Computed values

m-HfO2, Ti–Si complex (Ti_Hf–Si_Hf)
functional: PBE0
remark: some electrons of Si_Hf–Ti_Hf(-3) may be the host's own; some electrons of Si_Hf(-2) may be the host's own
binding energy (> 0 is attractive) for (Si_Hf–Ti_Hf)³⁻ from Si_Hf²⁻ + Ti_Hf⁻: -0.09 eV

monoclinic ZrO2 in P21/c, Sc on Zr's site next to interstitial H
functional: HSE06
binding energy (> 0 is attractive) for Fermi level in the middle of the gap: 0.44 eV
binding energy (> 0 is attractive) for Fermi level at the conduction band minimum: -0.09 eV
binding energy (> 0 is attractive) for neutral pair from neutral constituents: 4.87 eV

sapphire (Al2O3), H–Y complex (H_i–Y_Al)
functional: HSE06
binding energy (> 0 is attractive) for neutral pair from neutral constituents: 0.02 eV